First-principles data

iPrOH adsorbed on α-cristobalite SiO2(101) with 4.9 Si-CH3 per nm² (coverage 0.61 per nm², intact) was studied in RPBE-D3//r2SCAN+rVV10 (remark: not checked against measurements), where its adsorption energy (negative if bound) equals -0.44 eV. Within LAK on r2SCAN geometries, an H atom (of a hydroxyl; nearest O at 0.977 and 1.86 Å; its O has Zn at 2.04 Å (which has 3 O), Ga at 2.06 Å (5 O), Ga at 2.20 Å (5 O)) at interstitial H (charge -1; as a hydroxyl; nearest metals Ga at 2.2 Å, Zn at 2.4 Å, Ga at 2.4 Å, In at 2.9 Å and Ga at 3.0 Å) in amorphous InGaZnO$_4$ (a-InGaZnO$_4$) (remark: such values missed their lab check, which had only other elements; a learned potential made the glass; metals trap two of the electrons, and in HSE06 such forms are almost never as stable as charge +1; includes a lasting rearrangement of the glass) is found to have a quadrupole coupling C_Q of ²H of 0.254 MHz and a field-gradient asymmetry η of 0.03. the aqueous cleavage of the Si-Si bond of Si(SiH3)(PH2)(OH)-SiH3 (a cluster model of silicon with phosphorus) by F⁻ (explicit solvation by 3 further H2O, 1 mol dm⁻³ etchant, by an associative mechanism) was studied in r2SCAN-D4/SMD//B3LYP-D4 (remark: this method missed its lab check), where its Gibbs energy of the product complex relative to the separated reactants (25 °C) equals -60.4 kJ/mol. Within optB88-vdW//rev-vdW-DF2, the reaction CH3OH* + Cl* → CH3O* + HCl* on Co(0001) (remark: not checked against measurements) is found to have a reaction energy (each species adsorbed separately) of 0.99 eV. Within r2SCAN ΔSCF, an O atom (neighbours Zn at 2.10 Å (which has 4 O), In at 2.13 Å (5 O), In at 2.15 Å (6 O), In at 2.21 Å (6 O)) in a-In-Zn-O (cation ratio In:Zn = 2:1) (defect-free quenched configuration #2) (remark: not checked against measurements; a learned potential made the glass) is found to have a core-level O 1s binding-energy shift (relative to its element's mean in the defect-free film) of 0.23 eV. Within ωB97M-V//ωB97X-D3(BJ), gaseous SiOF2 (name: difluorooxosilicon) is found to have a vertical ionization energy of 12.13 eV and an adiabatic ionization energy of 11.54 eV. MoO2Br2 adsorbed on a full inhibitor layer of butanethiol (bound by BuSH → C4H9S* + ½ H2; 5.6 per nm²) on pristine (100) surface of TiN (1.78 nm² supercell) was studied in optB88-vdW//r2SCAN+rVV10 (remark: not checked against measurements; the reference layer relaxed to a lower form), where its molecular adsorption energy (negative if bound) equals -0.47 eV. Within r²SCAN, a free-standing 0.89 nm thick (110) film of Mo in Im-3m (4 atomic layers, 300 K, current along [001]) (remark: not checked against measurements) is found to have a ballistic conductance per width of 19.6 G₀/nm, a ballistic conductance per cross-sectional area of 1.70 ×10¹⁵ S/m², a ratio to the bulk's ballistic conductance per area of 1.38 and a ratio to the bulk's conductivity (at the same constant relaxation time) of 1.18. Within B2GP-PLYP-D3(BJ)//ωB97X-D3(BJ), the gas-phase dissociative electron attachment e⁻ + Hf(SMe)4 → Hf(SMe)3 + SMe⁻ (remark: not checked against measurements) is found to have a thermochemical threshold energy at 0 K of 2.41 eV. The band of the N-H stretch of hydrogen-bonded NH2 bonded to two Si (the higher in wavenumber of 2 such; one mode per cell) at the reacting site after the step N-H* + MoF6 → N-MoF5* + HF on β-Si$_3$N$_4$(0001) surface terminated with 6.0 NH$_2$ and 6.0 NH per nm² (cell area 1.5 nm²) was studied in r2SCAN+rVV10 (remark: the product may have lower forms), where its mean length of the stretching bonds equals 1.044 Å, its Cartesian force constant between the bond's two atoms (along the bond) equals 29.1 eV/Å² and its hydrogen-bond length from H to N equals 1.80 Å. Within ωB97X-D3(BJ), the transition state of the gas-phase abstraction Ni(tmeda)Cl2 + CH3 → Ni(CH3N(CH3)CH2CHN(CH3)CH3)Cl2 + CH4 (doublet path; tmeda: tetramethylethylenediamine) (remark: spin-contaminated) is found to have a magnitude of the imaginary frequency of 1779 cm-1, a total Hirshfeld charge on the first reactant's atoms of 0.01 e and a net spin population on the first reactant's atoms of 1.52. Within r2SCAN+rVV10//rev-vdW-DF2, the reaction Ir(C2H4)2Cp(g) + 2 Al(CH3)3(g) → IrAl(s) + AlCp(g) + 7/2 C2H4(g) + 3 CH4(g) (remark: this method missed its lab check, putting depositions too far uphill) is found to have an electronic reaction energy of -1.43 eV, a reaction free energy with each gas at 1 bar (200 °C) of -3.96 eV, a reaction free energy with each gas at 1 bar (300 °C) of -4.46 eV and a reaction free energy with each gas at 1 bar (400 °C) of -4.95 eV. Within RPBE//r2SCAN+rVV10, the etch step F(g) → F (on the site's own Si), with the surface's Ge-Si (the named bond) parted (the first reaction of F• near the Si-Ge dimer bond of (*Ge)2(*GeF)SiF) on F-terminated Si$_{0.5}$Ge$_{0.5}$(100)-(2×1) surface with one F per dimer atom (Si site with initial d(Si–F) = 1.59 Å and d(Si–Ge) = 2.38, 2.39, 2.46 Å, 1.22 nm² supercell) (remark: r2SCAN+rVV10 missed its lab check on barriers; a barrierless path may exist; a lower path may exist; another bond may react more easily; its electronic state is in doubt; one random arrangement of the alloy; semilocal DFT tends to lower or remove radicals' barriers; the etchant has already bound at the start; the saddle covers only part of the step; the saddle may be that of another motion) is found to have a reverse barrier of 1.49 eV. Within r2SCAN+rVV10, a free-standing (011) slab of monoclinic (P21/c) ZrO$_2$ with 16 cation layers (bare surfaces) (remark: this method missed its lab check) is found to have a change from the bulk in the spacing between cation layers 7 and 8 (counted from the surface, mean of both faces) of 0.0 % and a change from the bulk in the spacing between cation layers 8 and 9 (counted from the surface, mean of both faces) of 0.1 %. Within HSE06 on r2SCAN geometries, a Ga atom (neighbours O at 1.89, 1.89 and 1.91 Å; nearest metal Ga at 2.78 Å; 1.73 Å from the defect) with the most spin in its sphere at an O vacancy (charge +1; the missing O was bonded to 2 Ga and 1 Zn; nearest metals Zn at 1.6 Å, Ga at 1.7 Å, Ga at 2.7 Å, Ga at 3.2 Å and Ga at 3.5 Å) in a-Ga-Zn-O (cation ratio Ga:Zn = 2:1) (remark: not checked against measurements; a learned potential made the glass; this method's Ga and In couplings were 30 to 70% too small in two measured radicals; the isotropic part lacks core polarization; this form is never the stable one in HSE06) is found to have an isotropic ⁶⁹Ga hyperfine coupling of 2386 MHz, a principal ⁶⁹Ga hyperfine value (smallest in size) of 2305 MHz, a principal ⁶⁹Ga hyperfine value (middle in size) of 2308 MHz and a principal ⁶⁹Ga hyperfine value (largest in size) of 2546 MHz. Ge_i in amorphous Ti$_{42}$C$_{17}$N$_{41}$ (relaxed from the largest voids, site-averaged) was studied in RPBE on r2SCAN geometries (remark: the same calculation in r2SCAN missed its lab check; a learned potential made the glass; single hops understate the barrier to diffusion), where its barrier of the easiest single hop equals 0.97 eV and its solution energy at the easiest hop's saddle (against bulk Ge) equals 2.46 eV. the gas-phase abstraction SiBr4 + H → SiBr3 + HBr was studied in CCSD(T)//ωB97X-D3(BJ) (remark: the same calculation in ωB97M-V missed its lab check on activation energies; its basis overbinds saddles with such heavy atoms, so the barrier is probably too low), where its activation enthalpy at 298 K (from separated reactants, doublet path) equals 44.6 kJ/mol. the CHNH$_2$* → NH$_2$* + CH* reaction on silicon-terminated PtSi(011) (axes b < a < c) was studied in harmonic transition-state theory on optB88-vdW//rev-vdW-DF2 (remark: the same calculation in rev-vdW-DF2 missed its lab check on barriers; the surface itself rearranges), where its log10 of the backward rate constant in s⁻¹ (300 °C, per site at unit coverages) equals 0.4. Within r2SCAN+rVV10, the band of the symmetric C-H stretch of CH2 bonded to C and N (2 modes per cell) at the reacting site after the step O-H* + Hf(NEtMe)4 → O-Hf(NEtMe)3* + HNEtMe on germanium (100)-(2×1) surface with one OH group and one hydrogen atom per dimer and the groups lined up on one side of the row (cell area 1.3 nm²) (remark: the product may have lower forms) is found to have a harmonic wavenumber of the band's lowest mode of 2914 cm-1 and a harmonic wavenumber of the band's highest mode of 2920 cm-1. Within r2SCAN+rVV10 with HSE06 band edges, C on N's site in h-BN in P63/mmc (in the growth that favours it most, with chemical potentials relative to the elements of 0 eV for C and -2.64 eV for N) (remark: not checked against measurements) is found to have a formation energy with Fermi level at valence band top (charge 0) of 1.77 eV, a formation energy with Fermi level at valence band top (charge -1) of 4.33 eV and a formation energy with Fermi level in mid gap of 1.57 eV. Within rev-vdW-DF2, atomic H adsorbed on Ru(0001) precovered with 1.9 dmpd per nm² (1.59 nm² cell, dmpd: 2,4-dimethylpentadienyl) is found to have a net Bader charge on the adsorbate of -0.26 e, a work function change on adsorption of 0.00 eV and a highest harmonic wavenumber of the adsorbate of 1159 cm-1. wurtzite-structure GaN containing 8.33 at.% zinc and 4.17 at.% niobium relative to total cations (relaxed lattice parameters and positions (zero stress), one Ga$_{42}$Zn$_4$Nb$_2$N$_{48}$ SQS, no configurational averaging) was studied in GGA-PBEsol (remark: not checked against measurements), where its static permittivity perpendicular to c (at fixed strain) equals 10.89 and its static permittivity along c (at fixed strain) equals 12.19. A gain peak (mostly the Si-H stretch of SiH bonded to three Si) in the infrared difference spectrum (after less before, reacting groups only, field normal to the surface, 20 cm-1 line width) of the step SbH3(g) → SbH2* + H* (at two bonded surface atoms (bare Si and bare Si)) on otherwise H-terminated Si(110) (cell area 1.3 nm²) was studied in r2SCAN+rVV10 (remark: the product may have lower forms), where its harmonic wavenumber equals 2141 cm-1. As on a lattice site in wolfram (W) in Im$\bar{3}$m was studied in r2SCAN + defect scattering theory (remark: spin-orbit coupling would change it), where its residual resistivity in the dilute limit equals 10.6 μΩ cm per at.%.